Simulation summary

We ran DFT-PBEsol on a (110) film of YPtPdIn (about 12 Å thick, with Al for the outermost In) and found that its mean nearest-neighbour distance is 2.732 Å, its thickness between the outermost atoms is 9.737 Å and its substituent–host NN distance in the slab is 2.585 Å.
We ran DFT-r2SCAN on the (11-20) NaZrS2 surface (space group R-3m, No. 166) (slab thickness = 9.1 Å) and found that its mean nearest-neighbour distance is 2.574 Å, its film thickness (nucleus to nucleus) is 7.589 Å and its separation of the closest pair of atoms is 2.434 Å.
We ran DFT-r2SCAN on the (110) surface of Ti2Nb3N5 (space group I4/mmm) (6.5 Å film) and found that its mean nearest-neighbour distance is 2.091 Å, its film thickness (nucleus to nucleus) is 4.633 Å and its separation of the closest pair of atoms is 2.005 Å.
When the (10-10) Sc4RhPd2Au surface (space group R-3m, No. 166) (slab thickness = 5.3 Å) is calculated with DFT-r2SCAN, the mean nearest-neighbour distance is 2.651 Å, the film thickness (nucleus to nucleus) is 3.996 Å and the separation of the closest pair of atoms is 2.562 Å.
We ran DFT-r2SCAN on the (110) YAg2Al surface (space group Fm-3m, No. 225) (slab thickness = 4.8 Å) and found that its mean nearest-neighbour distance is 2.787 Å, its film thickness (nucleus to nucleus) is 2.770 Å and its separation of the closest pair of atoms is 2.739 Å.
When the (100) SrMgAg surface (space group P4/nmm, No. 129) (slab thickness = 4.5 Å) is calculated with DFT-r2SCAN, the mean nearest-neighbour distance is 2.904 Å, the film thickness (nucleus to nucleus) is 2.860 Å and the separation of the closest pair of atoms is 2.767 Å.
When a two-dimensional crystal of vanadyl dibromide (VOBr2) (space group Immm, No. 71) (1L) is calculated with r²SCAN+D3(BJ), the mean nearest-neighbour distance is 2.168 Å, the thickness between the outermost atoms is 3.559 Å, the lattice parameter a is 3.585 Å and the cell length b is 3.637 Å.
We ran DFT-r2SCAN on the (11-20) surface of mitrofanovite Pt3Te4 (space group R-3m) (10.0 Å film) and found that its mean nearest-neighbour distance is 2.599 Å, its film thickness (nucleus to nucleus) is 8.630 Å and its separation of the closest pair of atoms is 2.527 Å.